{"compound": "trigonal Sn2CuAu", "space_group": "#156", "system": "Sb dopant on a Sn site (site 1 of 8), site fraction 1/24", "method": "r²SCAN", "ΔE_sub [eV]": 0.20}
{"compound": "Ta3NbIr8", "space_group": "P1", "method": "PET-OMat-S (machine-learned potential)", "formation energy per atom [eV atom⁻¹]": -0.59}
{"compound": "orthorhombic ordered NbMo2.5W0.5", "space_group": "#71", "method": "r²SCAN", "average distance from W to its 8 nearest neighbors [Å]": 2.762}
{"compound": "Ta5Mo4Pt", "space_group": "P4/mmm", "system": "(110) surface, 6.8 Å film", "method": "vdW-DF3-opt2", "remark": "doubtful", "density of states N(E) averaged over approximately E_F ± 0.2 eV [states/eV per atom]": 0.986}
{"compound": "monoclinic BiSbO3", "space_group": "#4", "method": "r²SCAN", "remark": "doubtful: it includes the strain energy of another functional's geometry", "formation energy referenced to the P21/c phases of Bi2O3 and Sb2O3 [meV/atom]": -7.790}
{"compound": "monoclinic Sn5La2", "space_group": "#10", "method": "WC", "density of states N(E) averaged over approximately E_F ± 0.4 eV [states/eV per atom]": 0.442}
{"compound": "tetragonal Al4CoRu3", "space_group": "#139", "system": "(100) facet, 6.2 Å thick layer", "method": "PBEsol+SOC", "work function φ [eV]": 4.86}
{"compound": "orthorhombic Mo3TiTe8", "space_group": "#25", "system": "Sb dopant on a Te site (site 3 of 4), site fraction 1/16", "method": "HSE12", "density of states N(E) averaged over approximately E_F ± 0.4 eV [states/eV per atom]": 0.209}
{"compound": "cubic CoAgRb2Cl6", "space_group": "#225", "system": "O dopant on a Cl site, site fraction 1/24", "method": "r²SCAN", "remark": "doubtful: the cells may be in different spin or electronic states, so their differences needn't come from the stated change", "unit-cell parameter a [Å]": 9.972, "atomic volume change ΔΩ/Ω_0 [%]": 2.238}
{"compound": "tetragonal RuIr2TaSi2", "space_group": "#107", "method": "DFT-LDA", "remark": "doubtful: it includes the strain energy of another functional's geometry", "formation energy referenced to the P4/mmm phases of TaRu3Si2 and TaIr3Si2 [meV/atom]": -86.67}
{"compound": "Zr4ZnSb", "space_group": "P4/mcc", "method": "PET-MAD-S 1.6 (machine-learned potential)", "remark": "without LO-TO splitting", "maximum zone-center phonon frequency (no LO-TO splitting) [cm⁻¹]": 249}
{"compound": "monoclinic Sn2Pb3S5", "space_group": "#12", "system": "(100) facet, 10.6 Å thick layer", "method": "GGA-PBEsol", "conduction band minimum below the vacuum level [eV]": 4.81}
{"compound": "CuAl2-type NiTa2", "method": "EAM (force field)", "elastic tensor component C44 [GPa]": 56.11, "Hill-averaged Poisson ratio": 0.361, "longitudinal acoustic velocity (polycrystalline average) [km s⁻¹]": 3.921, "polycrystalline transverse sound velocity [km s⁻¹]": 1.830, "Debye temperature Θ_D from the average sound velocity [K]": 246.4}
{"compound": "Hf2PtSe4Te2", "space_group": "Cm", "system": "sheet, 1 layer", "method": "HSE06+D3", "computed E_g (direct) [eV]": 0.897}
{"compound": "tetragonal Ta3Si2", "space_group": "#127", "system": "neutral H at an interstitial site, 30-site supercell, μ_Si at the Si-rich limit", "method": "GGA-PBEsol", "E_form [eV]": 0.07}
{"compound": "tetragonal CuNiZrSi2", "space_group": "#119", "system": "(100) facet, 7.4 Å thick layer", "method": "SCAN+rVV10", "computed band gap E_g [eV]": 0.00}
{"compound": "rhombohedral VMgN2", "space_group": "#166", "system": "(10-10) facet, 4.2 Å thick layer", "method": "r²SCAN", "mean nearest-neighbour (NN) spacing [Å]": 1.894, "film thickness (nucleus to nucleus) [Å]": 3.321, "minimum interatomic distance [Å]": 1.747}
{"compound": "orthorhombic GaSc3O", "space_group": "#47", "method": "HSE", "computed band gap E_g [eV]": 0.00}
{"compound": "Pt4Ni5", "space_group": "I4/mmm", "system": "(100) surface, 15.6 Å film", "method": "GGA-PBEsol", "specific surface energy [J m⁻²]": 2.48}
{"compound": "rhombohedral ordered Sn0.25Ge0.75S0.5Se0.5", "space_group": "#160", "system": "(11-20) facet, 9.8 Å thick layer", "method": "r²SCAN", "remark": "doubtful: it includes the strain energy of another functional's geometry", "specific surface energy [J m⁻²]": 0.22}
{"compound": "tetragonal Zn3Ni2Rh", "space_group": "#123", "method": "GGA-PBEsol", "density of states N(E) averaged over approximately E_F ± 0.4 eV [states/eV per atom]": 0.415}
{"compound": "cubic HoOH", "space_group": "#216", "system": "(110) facet, 9.2 Å thick layer", "method": "GGA-PBEsol", "ionization potential [eV]": 3.89}
{"compound": "monoclinic Pt5Pd3Cr2", "space_group": "#6", "method": "DFT-LDA", "remark": "not the ground state", "density of states N(E) averaged over approximately E_F ± 0.4 eV [states/eV per atom]": 1.201, "highest spin moment of any atom [μB]": 0.002}
{"compound": "rhombohedral GaZn3Nb2", "space_group": "#166", "system": "neutral Ga antisite on the Nb site, pure-element reservoirs, 24-atom supercell", "method": "r²SCAN", "E_form [eV]": 2.04}